Calculated properties

1. tetragonal AlPdCu<sub>2</sub>Se<sub>4</sub> (space group I-42m): r2SCAN small-sphere absorption in water over the 400–700 nm range 28 μm²/μm³, small-sphere absorption in water over the 700–1350 nm range 15 μm²/μm³
2. Li8As2Se (space group Immm): HSE06 computed direct gap E<sub>g</sub>^dir 1.84 eV, computed fundamental gap including spin–orbit effects 1.84 eV
3. Tl3NpSb2Se6 (space group C2/m): r2SCAN+rVV10 number of electrons in occupied 6s states per Tl atom 1.9, centre of gravity of the occupied Tl 6s states with respect to the top of the valence band -5.11 eV, number of electrons in occupied 6p states per Tl atom 1.0, number of electrons in occupied 6d states per Np atom 1.9, number of electrons in occupied 5f states per Np atom 4.2, centre of gravity of the occupied Np 5f states with respect to the top of the valence band -0.47 eV
4. monoclinic ordered ScHf<sub>2.5</sub>Zr<sub>2.5</sub> (space group C2/m): r2SCAN number of electrons in occupied 3d states per Sc atom 1.7, scandium 3d band centre (filled states only, Fermi level at zero) -1.22 eV, number of electrons in occupied 5d states per Hf atom 3.0, hafnium 5d band centre (filled states only, Fermi level at zero) -1.44 eV, number of electrons in occupied 4d states per Zr atom 3.2, zirconium 4d band centre (filled states only, Fermi level at zero) -1.34 eV